Relaxed structures from a DFT study of these cases:
- C on O's site with added H near the interface of amorphous HfO2 on amorphous InGaZnO4
- C on O's site near the interface of amorphous HfO2 on amorphous InGaZnO4

They can include metastable forms and reference structures, such as a clean host or a free molecule. Learned potentials proposed many of the starting structures, and made any amorphous part.

A periodic cell (CGa20HHf40In20O159Zn20, charge -1), relaxed in HSE06:
261
Lattice="11 0 0 0 11 0 0 0 26.3517" pbc="T T T"
O 5.971 8.392 0.088
In 1.571 9.431 0.147
H 9.484 4.652 0.283
O 4.281 5.742 0.414
O 5.308 0.067 0.497
C 10.249 5.338 0.647
O 3.3 8.337 0.617
Ga 0.86 4.235 0.764
Zn 5.197 2.01 1.026
In 9.099 2.395 1.081
O 0.138 7.907 1.072
O 7.707 9.706 1.474
Zn 6.985 7.594 1.612
O 7.178 5.5 1.723
In 4.731 9.555 1.744
In 9.733 9.461 1.866
O 0.762 10.274 1.939
Zn 7.223 0.485 2.042
In 1.932 1.044 1.997
O 1.872 5.393 2.013
O 6.791 2.464 2.183
O 0.94 2.891 2.155
Ga 9.044 5.589 2.229
In 3.622 6.608 2.195
O 3.737 2.155 2.322
Ga 0.689 6.787 2.458
O 8.75 7.495 2.457
O 9.161 0.934 2.727
O 9.178 3.727 2.831
Zn 6.185 4.205 2.805
O 5.309 7.788 2.769
Zn 2.911 3.781 2.945
O 3.232 10.446 2.903
O 1.997 7.843 3.142
O 5.897 10.877 3.43
O 4.536 4.893 3.473
Ga 1.635 9.614 3.601
O 10.514 5.989 3.668
Zn 4.263 0.906 3.792
In 0.106 3.909 3.846
Zn 8.127 2.408 3.93
O 10.286 9.319 3.967
O 1.234 0.606 4.145
In 10.196 0.388 4.59
O 7.658 5.994 4.602
In 9.109 7.618 4.574
O 2 4.045 4.672
In 5.8 7.146 4.703
Ga 6.844 10.373 4.89
O 3.707 6.848 4.981
O 7.248 8.636 5.038
O 6.753 3.229 5.083
O 10.256 2.636 5.237
O 8.188 0.649 5.304
O 3.739 1.679 5.47
O 2.046 9.42 5.47
In 3.658 4.845 5.57
Ga 7.244 4.788 5.911
In 2.006 0.615 6.122
Zn 5.423 2.143 6.13
Ga 3.01 8.021 6.158
O 5.628 5.588 6.341
O 5.98 0.079 6.379
O 9.913 7.514 6.511
O 10.953 10.754 6.519
O 4.732 8.482 6.786
Zn 0.39 8.803 6.762
Ga 10.654 3.047 6.973
Ga 7.747 0.973 7.127
O 8.323 4.888 7.419
O 1.819 7.427 7.409
O 0.064 4.761 7.479
Ga 4.864 10.15 7.513
O 1.004 1.915 7.647
O 3.296 4.514 7.601
Ga 9.753 6.089 7.605
Zn 5.562 6.968 7.728
O 3.129 10.729 7.736
O 6.483 2.238 7.756
O 9.203 2.173 7.798
Zn 1.746 5.611 8.097
O 8.456 10.607 8.132
In 10.402 0.391 8.453
O 7.194 7.292 8.703
In 7.823 3.46 8.949
O 0.591 9.543 8.854
O 5.741 10.412 9.084
Zn 2.06 2.268 9.176
Ga 4.216 4.544 9.272
O 4.534 6.437 9.285
O 10.245 6.675 9.346
In 7.563 9.195 9.29
Ga 2.365 9.998 9.275
Zn 5.536 1.409 9.473
O 3.959 2.694 9.565
O 6.126 4.483 10.027
O 3.638 8.902 9.994
O 2.41 5.418 10.138
Ga 10.896 8.331 10.072
O 2.18 0.469 10.308
O 7.213 1.963 10.32
O 10.116 0.921 10.415
O 9.017 3.969 10.634
In 6.348 6.6 10.553
Ga 3.167 7.149 10.55
O 9.279 9.029 10.619
Ga 9.629 5.695 10.795
O 1.387 2.767 10.957
O 1.395 7.924 11.073
O 6.486 8.782 11.099
Ga 4.925 9.869 11.065
O 5.069 0.692 11.317
In 8.365 0.685 11.402
Zn 0.671 0.634 11.567
In 3.412 1.855 11.576
Ga 1.721 4.422 11.649
O 8.187 6.446 11.616
Zn 6.812 3.371 11.715
O 0.001 5.221 11.914
O 4.565 6.749 11.888
O 3.518 3.925 12.153
In 9.885 3.27 12.498
In 8.604 8.468 12.561
O 0.293 9.981 12.579
O 4.222 9.437 12.731
O 7.975 2.196 12.921
Ga 4.49 5.228 12.885
Ga 1.062 8.358 12.953
O 8.146 10.532 13.056
O 10.822 1.602 13.197
O 6.213 4.546 13.169
O 2.693 1.045 13.334
O 2.008 6.726 13.434
O 10.401 7.51 13.362
Zn 5.514 8.246 13.393
O 1.202 3.957 13.578
Zn 7.775 5.823 13.729
O 7.217 7.64 13.793
O 9.395 4.64 14.012
Zn 10.32 10.772 13.981
Hf 0.232 5.752 14.131
Zn 3.337 10.347 14.14
Hf 1.485 2.164 14.456
Hf 7.495 1.024 14.667
O 4.263 5.534 14.706
O 1.882 8.9 14.714
O 5.717 2.315 15.09
Hf 3.002 7.163 15.228
O 4.708 8.249 15.227
Hf 5.685 4.277 15.4
O 9.048 10.969 15.439
O 0.735 0.372 15.524
O 7.34 5.269 15.721
O 6.122 10.916 15.7
O 8.503 2.418 15.756
O 2.931 2.668 15.837
O 1.648 5.692 15.796
O 0.168 2.856 15.899
O 10.212 6.05 15.924
O 3.445 10.761 16.055
Hf 9.196 4.328 16.242
Hf 4.564 1.331 16.542
Hf 10.098 1.247 16.63
O 7.566 8.378 16.667
Hf 5.797 9.116 16.681
Hf 1.352 9.764 16.672
O 10.861 8.318 17.032
O 2.445 7.875 17.093
O 5.401 4.274 17.334
Hf 0.636 6.457 17.421
Hf 1.771 3.365 17.465
O 10.853 4.301 17.673
O 5.135 7.431 17.811
O 10.47 10.63 17.817
Hf 9.041 8.907 17.915
O 8.281 4.632 18.003
O 5.881 1.488 18.069
Hf 6.641 6.058 18.115
O 9.342 2.018 18.34
O 3.487 2.292 18.265
O 2.283 10.247 18.32
O 1.053 1.873 18.489
O 2.098 5.17 18.506
O 5.118 9.916 18.506
O 7.975 10.494 18.555
O 8.07 7.294 18.938
Hf 3.538 8.507 18.986
Hf 5.269 3.223 19.216
O 10.579 6.124 19.199
Hf 9.746 3.841 19.357
Hf 2.557 0.846 19.634
O 1.641 7.764 19.593
Hf 6.285 0.194 19.738
Hf 9.608 0.463 19.662
O 5.756 5.335 19.654
O 9.941 8.874 19.84
O 6.91 2.717 20.233
Hf 1.33 5.759 20.338
O 4.604 1.291 20.366
O 0.483 0.161 20.543
O 0.442 3.998 20.646
Hf 9.246 6.941 20.587
O 4.215 7.577 20.612
O 2.991 9.928 20.574
O 8.706 4.955 20.666
O 9.67 2.238 20.809
O 4.114 3.824 20.777
O 8.057 0.148 20.933
Hf 0.774 9.115 20.966
O 2.261 1.949 21.341
O 5.963 9.826 21.383
Hf 4.561 5.713 21.574
O 0.097 7.002 21.616
Hf 0.383 2.217 21.887
Hf 7.613 3.652 21.932
O 2.47 5.907 21.945
O 7.948 7.692 21.899
O 6.375 5.238 22.205
Hf 4.119 2.322 22.309
Hf 4.125 9.216 22.251
O 10.09 9.437 22.388
Hf 7.837 9.691 22.365
O 2.029 8.655 22.517
O 4.091 0.2 22.816
O 6.144 2.498 22.909
O 4.949 7.366 23.089
O 4.045 4.247 23.22
O 8.545 5.141 23.249
O 0.485 0.773 23.381
O 8.714 2.658 23.416
Hf 1.424 6.931 23.416
O 0.431 3.315 23.564
Hf 7.122 6.65 23.559
O 7.089 8.721 24.032
O 8.505 10.889 23.956
O 3.164 2 24.197
Hf 10.382 10.223 24.234
O 10.866 5.967 24.309
O 6.141 0.26 24.536
Hf 9.784 4.15 24.473
O 3.876 9.296 24.498
Hf 7.192 2 24.653
O 2.836 6.322 24.683
O 0.598 8.447 24.778
Hf 4.173 0.25 24.875
O 5.745 5.772 24.863
Hf 1.232 1.799 25.043
Hf 3.931 4.333 25.184
Hf 4.456 7.426 25.31
O 8.246 6.596 25.353
O 5.401 2.905 25.662
Hf 10.092 7.184 25.749
Hf 7.313 9.948 25.726
O 0.289 0.101 25.798
O 8.121 3.579 25.768
O 9.291 9.174 25.817
O 10.641 2.73 26
O 2.177 3.598 25.985
Zn 6.987 5.129 26.201
O 2.622 0.532 26.293
O 7.941 0.959 26.341

A periodic cell (Ga20Hf40In20O160Zn20), relaxed in r2SCAN:
260
Lattice="11 0 0 0 11 0 0 0 26.3517" pbc="T T T"
Zn 7.237 5.218 0.021
O 7.881 1.066 0.076
O 5.915 8.716 0.121
O 4.423 5.784 0.412
O 4.679 0.295 0.57
O 3.385 8.26 0.685
Ga 1.141 4.292 0.821
In 9.549 2.273 0.861
O 10.516 6 0.91
O 0.003 7.412 0.933
Zn 5.231 2.078 1.137
O 7.822 9.799 1.487
Zn 7.071 7.573 1.619
O 0.813 2.525 1.685
O 0.795 9.928 1.744
In 4.791 9.636 1.826
In 2.023 0.816 1.889
O 7.342 5.45 1.948
In 9.775 9.238 1.911
Zn 7.391 0.649 2.102
In 3.606 6.599 2.131
O 1.974 5.141 2.181
O 6.711 2.552 2.296
O 3.678 2.092 2.448
O 9.529 3.795 2.525
Ga 9.202 5.674 2.531
O 8.771 7.538 2.678
O 9.228 1.117 2.827
O 5.336 7.79 2.78
Zn 6.188 4.291 3.011
Zn 3.164 3.764 3.12
O 3.094 10.339 3.051
O 2.032 7.534 3.25
O 5.908 10.897 3.215
O 4.522 5.14 3.608
Ga 1.522 9.273 3.599
In 0.222 3.014 3.666
Zn 8.239 2.68 3.788
Zn 4.212 0.846 3.959
O 10.462 5.991 4.02
O 10.481 9.326 3.979
O 1.063 1.012 4.116
Ga 1.298 5.983 4.052
O 1.741 4.123 4.525
In 10.069 0.315 4.698
O 7.666 6.022 4.742
In 5.799 7.104 4.712
In 9.139 7.643 4.765
Ga 6.685 10.357 4.803
O 6.786 3.304 4.974
O 7.213 8.668 5.092
O 9.933 2.686 5.256
O 8.043 0.474 5.445
O 3.64 2.245 5.528
O 1.869 9.353 5.47
O 2.439 6.284 5.588
O 5.215 0.06 5.724
In 3.49 4.448 5.909
Zn 5.511 2.117 6.016
Ga 7.159 4.792 5.989
In 1.933 0.704 6.106
O 5.431 5.545 6.313
Ga 2.721 7.928 6.302
O 4.574 8.253 6.503
O 10.911 10.904 6.599
O 9.833 7.68 6.731
Ga 10.56 3.241 6.913
Zn 0.249 8.994 6.993
Ga 7.988 0.978 7.227
Ga 4.684 10.034 7.176
O 0.971 2.103 7.546
O 0 4.927 7.512
O 8.252 4.889 7.477
O 6.564 2.108 7.629
Ga 9.608 6.175 7.736
O 3.007 10.634 7.675
Zn 5.418 6.897 7.757
O 9.273 2.267 7.89
O 1.844 7.787 7.922
O 3.054 4.461 7.981
Zn 1.632 5.842 8.283
O 8.64 10.742 8.407
O 5.901 10.355 8.461
O 7.154 7.232 8.613
In 10.578 0.675 8.688
Zn 2.21 2.826 8.789
In 7.768 3.425 8.98
O 0.399 9.681 8.95
In 7.546 9.167 9.137
Ga 2.289 9.807 9.221
Zn 5.598 1.171 9.267
O 4.11 2.512 9.374
O 4.526 6.308 9.376
O 10.186 6.752 9.473
Ga 4.335 4.401 9.583
O 3.71 8.842 9.934
O 6.209 4.442 10.128
O 2.126 5.683 10.248
Ga 10.799 8.429 10.181
O 7.171 1.853 10.305
O 2.059 0.21 10.39
In 6.395 6.617 10.548
O 8.983 3.972 10.603
Ga 3.159 7.173 10.594
O 10.072 1.169 10.703
O 1.534 2.806 10.661
O 9.167 9.152 10.726
Ga 9.65 5.658 10.87
O 6.463 8.802 10.981
O 5.048 0.506 11.083
O 1.383 8.139 11.124
Ga 4.85 9.723 11.151
In 8.236 0.415 11.346
In 3.338 1.676 11.255
Ga 1.76 4.394 11.537
Zn 0.627 0.407 11.633
O 3.761 4.022 11.589
Zn 6.8 3.216 11.743
O 8.208 6.452 11.666
O 4.62 6.779 11.94
O 10.978 5 11.964
In 9.859 3.013 12.289
In 8.672 8.452 12.697
O 0.074 9.863 12.695
Ga 4.539 5.157 12.782
O 4.223 9.327 12.819
O 7.993 2.07 12.919
Ga 1.042 8.309 13.002
O 2.903 1.057 13.246
O 0.027 1.598 13.243
O 6.241 4.455 13.187
O 8.071 10.471 13.185
O 1.621 3.964 13.444
O 2.003 6.685 13.437
O 10.433 7.333 13.356
Zn 5.54 8.114 13.429
Zn 7.845 5.722 13.633
O 7.248 7.541 13.856
O 9.433 4.499 13.997
Hf 0.278 5.582 14.073
Zn 3.363 10.342 14.143
Zn 10.44 10.83 14.134
Hf 1.695 2.193 14.35
O 4.229 5.426 14.602
Hf 7.622 0.968 14.701
O 1.903 8.861 14.723
O 5.87 2.284 15.105
Hf 3.012 7.071 15.199
O 4.739 8.107 15.267
Hf 5.68 4.239 15.361
O 0.895 0.356 15.55
O 9.185 10.975 15.559
O 6.202 10.869 15.708
O 8.693 2.408 15.787
O 3.145 2.673 15.788
O 0.412 2.897 15.808
O 7.333 5.249 15.759
O 1.725 5.544 15.834
O 10.282 6.008 15.878
O 3.563 10.663 16.055
Hf 9.176 4.344 16.205
Hf 4.658 1.274 16.473
Hf 10.322 1.326 16.683
O 7.578 8.355 16.687
Hf 5.795 9.088 16.659
Hf 1.381 9.707 16.671
O 10.875 8.276 17.044
O 2.456 7.796 17.091
O 5.396 4.302 17.329
Hf 1.873 3.406 17.352
Hf 0.66 6.406 17.389
O 10.884 4.255 17.647
O 10.534 10.618 17.841
O 5.161 7.398 17.861
Hf 9.071 8.915 17.895
O 5.905 1.47 18.024
O 8.325 4.628 18.06
Hf 6.694 6.044 18.08
O 1.11 1.82 18.276
O 3.517 2.318 18.257
O 2.34 10.199 18.309
O 9.432 2.023 18.381
O 2.143 5.167 18.523
O 5.155 9.889 18.511
O 8.015 10.49 18.578
O 8.147 7.272 18.926
Hf 3.596 8.457 18.968
Hf 5.261 3.2 19.128
O 10.629 6.087 19.22
Hf 9.816 3.868 19.357
Hf 9.64 0.456 19.645
Hf 2.598 0.839 19.557
O 1.69 7.769 19.639
Hf 6.319 0.196 19.723
O 5.898 5.276 19.686
O 10.002 8.891 19.875
O 6.923 2.545 20.111
O 4.619 1.262 20.329
Hf 1.396 5.758 20.343
O 0.539 0.213 20.53
O 0.54 3.958 20.612
Hf 9.31 6.979 20.582
O 4.275 7.533 20.613
O 3.023 9.929 20.573
O 9.674 2.255 20.845
O 4.215 3.808 20.776
O 8.089 0.206 20.939
O 8.84 4.941 20.856
Hf 0.861 9.139 20.968
O 2.338 1.968 21.269
O 6.015 9.851 21.399
Hf 4.668 5.668 21.556
Hf 7.561 3.505 21.717
O 0.142 7.021 21.673
Hf 0.461 2.182 21.816
O 7.975 7.787 21.83
O 2.559 5.883 21.957
O 6.573 5.218 22.25
Hf 4.166 9.246 22.227
Hf 4.164 2.282 22.297
Hf 7.935 9.797 22.368
O 2.095 8.665 22.513
O 10.08 9.617 22.463
O 4.141 0.2 22.81
O 6.186 2.387 22.848
O 5.049 7.408 23.073
O 4.225 4.285 23.212
O 8.647 3.01 23.339
O 0.737 0.81 23.388
Hf 1.556 6.938 23.436
O 0.447 3.337 23.477
Hf 7.055 6.816 23.452
O 8.5 0.103 23.952
O 8.796 6.012 24.057
O 7.265 8.773 24.089
O 3.247 2.047 24.213
Hf 10.427 10.515 24.274
Hf 9.838 4.296 24.398
O 0.173 5.964 24.532
O 3.835 9.271 24.513
Hf 7.2 2.09 24.708
O 3.01 6.399 24.676
O 0.597 8.616 24.717
O 6.109 0.313 24.751
Hf 4.091 0.246 24.901
Hf 1.26 2.105 25.011
O 5.978 5.899 24.951
Hf 4.155 4.41 25.188
Hf 4.597 7.493 25.378
Hf 9.884 7.304 25.523
O 10.627 1.054 25.707
O 5.574 3.007 25.694
O 8.327 3.66 25.756
O 9.466 9.371 25.797
Hf 7.429 10.018 25.784
O 2.186 0.332 25.993
O 10.88 3.615 25.992
O 2.436 3.671 25.988
O 8.133 7.079 26.324
In 1.738 9.214 26.339
